First-principles data

Crystal & Symmetry & System & Functional & Result \\
\hline
BMgNaO3 & C2/c, #15 & -1% [100] uniaxial strain & CHGNet 0.3.0 (machine-learned potential) & strain-induced change in total energy 0.411 meV/atom; axial stress under uniaxial loading (tensile positive) -1.320 GPa \\
MgScAlO4 & R3m & +1.5% biaxial strain in the (0001) plane & GGA-PBEsol & strain-induced change in total energy 4.478 meV/atom; avg. in-plane stress (+ = tension) 4.290 GPa \\
Al8Cd2NiPt & P2/m, #10 & under biaxial strain of -0.75% in the (001) plane & MACE-MPA-0 (machine-learned potential) & strain-induced change in total energy 0.900 meV/atom; avg. in-plane stress (+ = tension) -1.012 GPa \\
ordered MgSe0.25Te0.75 & Cm, #8 & under biaxial strain of +3% in the (001) plane & GGA-PBE & strain-induced change in total energy 8.172 meV/atom; avg. in-plane stress (+ = tension) 1.374 GPa \\
β-O2Pb & P42/mnm, #136 & -1% [001] uniaxial strain & GGA-PBE & strain-induced change in total energy 0.701 meV/atom; axial stress under uniaxial loading (tensile positive) -1.521 GPa \\
CdMg4S4Te & R3m & +1% biaxial strain in the (0001) plane & PET-OMAD-S+D3(BJ) (machine-learned potential) & strain-induced change in total energy 1.243 meV/atom; avg. in-plane stress (+ = tension) 0.826 GPa \\
O2Si & P6222, #180 & under biaxial strain of -1% in the (0001) plane & PET-OMat-S (machine-learned potential) & strain-induced change in total energy 1.269 meV/atom; avg. in-plane stress (+ = tension) -1.444 GPa \\
MgP2S6Sn & - & isolated sheet, in-plane ε_xx = ε_yy = -0.8% & PET-MAD-S 1.6 (machine-learned potential) & strain-induced change in total energy 1.002 meV/atom; average in-plane stress σ_2D (+ tensile, − compressive) -0.564 N/m \\
WCrO6 & - & sheet, +2% biaxial strain in its plane & GGA-PBE & strain-induced change in total energy 3.344 meV/atom; average in-plane stress σ_2D (+ tensile, − compressive) 1.806 N/m \\
ilmenite CdO3Sn & R-3, #148 & +3% biaxial strain parallel to (10-10), zero out-of-plane strain & MACE-MPA-0+D3(BJ) (machine-learned potential) & strain-induced change in total energy 20.40 meV/atom; avg. in-plane stress (+ = tension) 7.678 GPa \\
Fe2O3 & R-3c & +1.5% uniaxial strain along [1-100], other dimensions held & rigid-ion Morse (force field) & strain-induced change in total energy 2.481 meV/atom; axial stress under uniaxial loading (tensile positive) 5.535 GPa \\
Sb2SeTe2 & - & isolated sheet, uniaxially strained by +0.5% along a shortest lattice vector & GGA-PBEsol & strain-induced change in total energy 0.138 meV/atom; uniaxial membrane stress (negative in compression) 0.307 N/m \\
Br3Li6N & I4/m, #87 & uniaxial [100] strain of -4.5%, laterally clamped & CHGNet 0.3.0 (machine-learned potential) & strain-induced change in total energy 3.021 meV/atom; axial stress under uniaxial loading (tensile positive) -1.226 GPa \\
MgSnN2 & R3m & +3% uniaxial strain along [0001] & r²SCAN & strain-induced change in total energy 8.478 meV/atom; axial stress under uniaxial loading (tensile positive) 6.430 GPa \\
GaAl2PAs2 & P3m1 & +1.5% biaxial strain in the (0001) plane & GFN1-xTB (tight binding) & strain-induced change in total energy 4.202 meV/atom; avg. in-plane stress (+ = tension) 1.927 GPa \\
ordered RbO3I0.5Br0.5 & R3m, #160 & +1.5% biaxial strain parallel to (10-10), zero out-of-plane strain & GGA-PBEsol & strain-induced change in total energy 1.176 meV/atom; avg. in-plane stress (+ = tension) 0.658 GPa \\
Ge2O6PbSr & P4/mmm, #123 & +0.75% [001] uniaxial strain & SevenNet-0 (machine-learned potential) & strain-induced change in total energy 0.357 meV/atom; axial stress under uniaxial loading (tensile positive) 1.300 GPa \\
wurtzite InSb & P63mc, #186 & under biaxial strain of +3% in the (11-20) plane & PET-OMat-S (machine-learned potential) & strain-induced change in total energy 13.94 meV/atom; avg. in-plane stress (+ = tension) 1.926 GPa \\
ordered ZnS0.4Se0.4Te0.2 & R3m, #160 & +2.4% biaxial strain parallel to (10-10), zero out-of-plane strain & PET-MAD-S 1.6 (machine-learned potential) & strain-induced change in total energy 11.35 meV/atom; avg. in-plane stress (+ = tension) 3.196 GPa \\
ordered Sn0.5Ge0.5Se0.5Te0.5 & R3m, #160 & under biaxial strain of +1% in the (11-20) plane & GGA-PBE & strain-induced change in total energy 1.008 meV/atom; avg. in-plane stress (+ = tension) 0.645 GPa \\
InGa2AlSb4 & Pmm2 & -0.8% biaxial strain in the (001) plane & DFT-LDA & strain-induced change in total energy 0.969 meV/atom; avg. in-plane stress (+ = tension) -0.662 GPa \\
CuAu-ordered GaSb0.5As0.5 & P-4m2, #115 & under biaxial strain of +1% in the (001) plane & GGA-PBE & strain-induced change in total energy 1.271 meV/atom; avg. in-plane stress (+ = tension) 0.820 GPa \\
HfN7Ti4V2 & R3m, #160 & -2.25% biaxial strain parallel to (0001), zero out-of-plane strain & PET-OMat-S (machine-learned potential) & strain-induced change in total energy 19.68 meV/atom; avg. in-plane stress (+ = tension) -15.20 GPa \\
GeSiSn & Cm, #8 & under biaxial strain of +1.6% in the (001) plane & GFN1-xTB (tight binding) & strain-induced change in total energy 4.043 meV/atom; avg. in-plane stress (+ = tension) 1.558 GPa \\